First-principles data

Formula; Space group; System; Method; Remark; Result
hexagonal GaN; -; complex of a tin dopant on a gallium site and a calcium dopant on a gallium site, lowest-energy structure taken separately for each charge; DD-r2SCAN; not checked against measurements; "lowest eigenvalue of the elastic dipole tensor in charge state +1, with the Fermi level at the VBM (positive for lattice expansion) 17.2 eV; second-largest principal value of the elastic dipole tensor Pij at q = +1 with the Fermi level at the valence band edge (positive sign for expansion) 25.5 eV; largest principal value of the elastic dipole tensor in charge state +1 with the Fermi level at the VBM (positive for lattice expansion) 26.0 eV"
4H-SiC; P63mc; Ga on Si's site next to N on C's site, in its lowest form at each charge; HSE; not checked against measurements; "P_min (q = 0), lowest principal value of the elastic dipole tensor Pij (P > 0 for expansion) 2.1 eV; intermediate principal elastic dipole component, charge 0 (sign convention: positive = expansive) 2.1 eV; elastic dipole tensor, max. principal value (q = 0, > 0 for expansion) 2.3 eV"
beta-Ga2O3; C2/m; Li on Ga's site next to Sn on Ga's site, in its lowest form at each charge; HSE; "the supercell may bias an open shell's anisotropy; not checked against measurements"; "lowest eigenvalue of the elastic dipole tensor in charge state +1, with the Fermi level at the VBM (positive for lattice expansion) 5.6 eV; second-largest principal value of the elastic dipole tensor Pij at q = +1 with the Fermi level at the valence band edge (positive sign for expansion) 9.5 eV; largest principal value of the elastic dipole tensor in charge state +1 with the Fermi level at the VBM (positive for lattice expansion) 13.3 eV"
wurtzite ZnO; P6_3mc, no. 186; complex of a sulfur dopant on an oxygen site and a nitrogen dopant on an oxygen site, lowest-energy structure taken separately for each charge; DD-r2SCAN; not checked against measurements; "lowest eigenvalue of the elastic dipole tensor in charge state -1, with the Fermi level at the VBM (positive for lattice expansion) 11.8 eV; second-largest principal value of the elastic dipole tensor Pij at q = -1 with the Fermi level at the valence band edge (positive sign for expansion) 12.8 eV; largest principal value of the elastic dipole tensor in charge state -1 with the Fermi level at the VBM (positive for lattice expansion) 13.1 eV"
diamond cubic Si; Fd-3m; Se on Si's site next to a vacancy of Si, in its lowest form at each charge; DD-r2SCAN; the spin is unsure; "P_min (q = 0), lowest principal value of the elastic dipole tensor Pij (P > 0 for expansion) -8.9 eV; intermediate principal elastic dipole component, charge 0 (sign convention: positive = expansive) -8.9 eV; elastic dipole tensor, max. principal value (q = 0, > 0 for expansion) 0.4 eV"
CuAu-I ordered In0.5Ga0.5As; -; zirconium dopant on a gallium site, ordered alloy, ground-state structure in each charge state; HSE; not checked against measurements; "lowest eigenvalue of the elastic dipole tensor in charge state +1, with the Fermi level at the VBM (positive for lattice expansion) 2.7 eV; second-largest principal value of the elastic dipole tensor Pij at q = +1 with the Fermi level at the valence band edge (positive sign for expansion) 7.0 eV; largest principal value of the elastic dipole tensor in charge state +1 with the Fermi level at the VBM (positive for lattice expansion) 7.0 eV"
cubic Sc2O3; -; interstitial germanium atom, in the lowest-lying minimum on its diffusion path; HSE; not checked against measurements; "P_min (q = 0), lowest principal value of the elastic dipole tensor Pij (P > 0 for expansion) 16.0 eV; intermediate principal elastic dipole component, charge 0 (sign convention: positive = expansive) 16.0 eV; elastic dipole tensor, max. principal value (q = 0, > 0 for expansion) 22.0 eV"
α-quartz SiO2; P3221; B on Si's site next to interstitial Na, in its lowest form at each charge; HSE; not checked against measurements; "P_min (q = 0), lowest principal value of the elastic dipole tensor Pij (P > 0 for expansion) -4.6 eV; intermediate principal elastic dipole component, charge 0 (sign convention: positive = expansive) -2.5 eV; elastic dipole tensor, max. principal value (q = 0, > 0 for expansion) 3.5 eV"